DFT results

Calculations on a N vacancy in Ga7InN8 [No. 8] (2a site at (0.69, 0, 0.0)) with hybrid DFT (HSE06) (remark: further charges may be stable) yield a charge-state transition level (3+/1+) referenced to the VBM of 0.70 eV, a charge-state transition level (3+/1+) under the CBM of 1.99 eV, a charge-state transition level (1+/0) referenced to the VBM of 2.67 eV and a donor ionization energy (1+/0) of 0.02 eV.